Simulation summary

Formula & Symmetry & Case & Theory & Result \\
\hline
tetragonal Al₄GaAs₃Sb₂ & I4̄m2, tetragonal & neutral oxygen at an interstitial site (Oᵢ), supercell size: 30 atoms & sX-LDA & theoretical max. energy gap near E_F 1.045 eV; theoretical gap between the highest occupied and lowest unoccupied levels 1.045 eV \\
orthorhombic Ga₂Zn₃Ge₃N₈ & Cmm2, orthorhombic & - & r²SCAN & N(E) within ~0.4 eV of E_F 0.034 states/eV per atom \\
tetragonal Al₂MnV & P4/mmm, tetragonal & - & r²SCAN & unit cell dimension a 2.680 Å; cell parameter along the c axis 7.770 Å \\
rhombohedral AuPd₃Mg₄ & R3̄m, rhombohedral & neutral palladium vacancy defect (VPd) (site 2 of 2), supercell size: 32 atoms & GGA-PBEsol & N(E) within ~0.4 eV of E_F 0.359 states/eV per atom \\